Calculated properties

| crystal | space group | system | functional | result | observed |
|---|---|---|---|---|---|
| YSGG | Ia$\bar{3}$d | at 300 K | r²SCAN | lattice thermal conductivity (k$_L$) 5.7 W/mK; lattice thermal conductivity without isotope scattering 5.7 W/mK; polycrystalline lattice thermal conductivity (100 nm grain size) 3.5 W/mK; phononic thermal diffusivity 2.2 mm²/s; volumetric heat capacity at constant volume 2.61 MJ/(m³ K); C$_v$-weighted anharmonic phonon linewidth as % of frequency 1.9 | thermal conductivity 8.3 W/(m K) (garnet, single crystal, 300 K, undoped) |
| Li2CN2 | I4/mmm | at 600 K | r²SCAN | lattice thermal conductivity (k$_L$) 9.7 W/mK; lattice thermal conductivity without isotope scattering 9.8 W/mK; polycrystalline lattice thermal conductivity (100 nm grain size) 7.8 W/mK; phononic thermal diffusivity 3.2 mm²/s | - |